| formula | case | theory | remark | result |
|---|---|---|---|---|
| gaseous SiI4 | name: silicon tetraiodide | G0W0@ωB97X-D3(BJ)//ωB97X-D3(BJ) | - | binding energy of occupied level 1 (counted from the highest, with levels of like energy grouped) 9.7 eV; binding energy of occupied level 2 (counted from the highest, with levels of like energy grouped) 10.3 eV; binding energy of occupied level 3 (counted from the highest, with levels of like energy grouped) 10.8 eV; binding energy of occupied level 4 (counted from the highest, with levels of like energy grouped) 12.7 eV; binding energy of occupied level 5 (counted from the highest, with levels of like energy grouped) 16.3 eV |
| gaseous Fe(acac)2 | name: bis(acetylacetonato)iron | G0W0@ωB97X-D3(BJ)//ωB97X-D3(BJ) | not checked against measurements | binding energy of occupied level 1 (counted from the highest, with levels of like energy grouped) 7.1 eV; binding energy of occupied level 2 (counted from the highest, with levels of like energy grouped) 8.4 eV; binding energy of occupied level 3 (counted from the highest, with levels of like energy grouped) 8.6 eV; binding energy of occupied level 4 (counted from the highest, with levels of like energy grouped) 9.2 eV; binding energy of occupied level 5 (counted from the highest, with levels of like energy grouped) 9.9 eV; binding energy of occupied level 6 (counted from the highest, with levels of like energy grouped) 9.9 eV |
| gaseous SnCl2(AsH3) | name: (arsine)dichlorotin | G0W0@ωB97X-D3(BJ)//ωB97X-D3(BJ) | - | binding energy of occupied level 1 (counted from the highest, with levels of like energy grouped) 9.3 eV |
| gaseous NiMe2 | name: dimethylnickel | G0W0@ωB97X-D3(BJ)//ωB97X-D3(BJ) | not checked against measurements; a ground state's spin is unsure | binding energy of occupied level 1 (counted from the highest, with levels of like energy grouped) 8.8 eV; binding energy of occupied level 2 (counted from the highest, with levels of like energy grouped) 9.5 eV; binding energy of occupied level 3 (counted from the highest, with levels of like energy grouped) 9.9 eV; binding energy of occupied level 4 (counted from the highest, with levels of like energy grouped) 10.4 eV; binding energy of occupied level 5 (counted from the highest, with levels of like energy grouped) 10.9 eV; binding energy of occupied level 6 (counted from the highest, with levels of like energy grouped) 11.0 eV |
| gaseous Al(OAc)2 | name: bis(acetato)aluminium | G0W0@ωB97X-D3(BJ)//ωB97X-D3(BJ) | not checked against measurements | binding energy of occupied level 1 (counted from the highest, with levels of like energy grouped) 7.3 eV; binding energy of occupied level 2 (counted from the highest, with levels of like energy grouped) 11.8 eV; binding energy of occupied level 3 (counted from the highest, with levels of like energy grouped) 11.9 eV; binding energy of occupied level 4 (counted from the highest, with levels of like energy grouped) 12.4 eV; binding energy of occupied level 5 (counted from the highest, with levels of like energy grouped) 13.8 eV; binding energy of occupied level 6 (counted from the highest, with levels of like energy grouped) 14.4 eV |
| gaseous Rh(O2CH) | name: (formato)rhodium | G0W0@ωB97X-D3(BJ)//ωB97X-D3(BJ) | not checked against measurements | binding energy of occupied level 1 (counted from the highest, with levels of like energy grouped) 9.0 eV; binding energy of occupied level 2 (counted from the highest, with levels of like energy grouped) 9.3 eV; binding energy of occupied level 3 (counted from the highest, with levels of like energy grouped) 9.9 eV; binding energy of occupied level 4 (counted from the highest, with levels of like energy grouped) 10.2 eV; binding energy of occupied level 5 (counted from the highest, with levels of like energy grouped) 10.6 eV; binding energy of occupied level 6 (counted from the highest, with levels of like energy grouped) 10.8 eV |
| gaseous AlCl2(NSi2H6) | name: dichloro(disilylamido)aluminium | G0W0@ωB97X-D3(BJ)//ωB97X-D3(BJ) | - | binding energy of occupied level 1 (counted from the highest, with levels of like energy grouped) 10.5 eV |
| gaseous SnClBr2 | name: dibromochlorotin | G0W0@ωB97X-D3(BJ)//ωB97X-D3(BJ) | not checked against measurements | binding energy of occupied level 1 (counted from the highest, with levels of like energy grouped) 9.4 eV; binding energy of occupied level 2 (counted from the highest, with levels of like energy grouped) 11.0 eV; binding energy of occupied level 3 (counted from the highest, with levels of like energy grouped) 11.3 eV; binding energy of occupied level 4 (counted from the highest, with levels of like energy grouped) 11.7 eV; binding energy of occupied level 5 (counted from the highest, with levels of like energy grouped) 11.7 eV; binding energy of occupied level 6 (counted from the highest, with levels of like energy grouped) 12.0 eV |